Task: estimate the DFT-r2SCAN result for PtRuNi2Si4 [Pm] (+0.8% biaxial strain in the (001) plane).
Answer: density of electronic states g(E) within roughly 0.2 eV on either side of the Fermi level 0.283 states/eV per atom, strain energy Es 1.598 meV/atom and half-trace of the in-plane stress tensor (compression negative) 2.436 GPa

Q: What does PET-OMAD-S (machine-learned potential) give for TiMo2 [No. 139]?
A: The C44 is 53.30 GPa, the Poisson's ratio (Voigt–Reuss–Hill average) is 0.347, the isotropic aggregate VP is 5.667 km/s, the aggregate shear-wave velocity VS is 2.744 km/s and the Debye temperature ΘD from the average sound velocity is 369.5 K.

Task: estimate the DFT-PBEsol result for ordered Zr0.25Ti0.75O2 [No. 10] (+3% (100) biaxial strain).
Answer: calculated band gap Eg 1.78 eV

Q: What does PET-MAD-S 1.6 (machine-learned potential) give for Lu4Bi3P [Pm-3m]?
A: The compression modulus is 63 GPa.